compound & space group & case & method & remark & E_vac − E_VBM [eV] & lab value \\
\hline
TiO2(010) slab & No. 62 & 5.7 Å thick layer & PBEsol & - & 7.84 & TiO2 (phase not stated): ionisation energy = 7.3 eV \\
zincblende CuBr(110) slab & - & 4.0 Å thick layer & r²SCAN & - & 4.76 & - \\
Sn3Se5S & No. 146 & two-dimensional crystal, number of layers: 2 & revPBE+D3(BJ) & doubtful & 6.00 & - \\
zincblende Si0.5Ge0.5(110) slab & No. 216 & 3.9 Å thick hydrogen-passivated film & LDA & - & 5.10 & - \\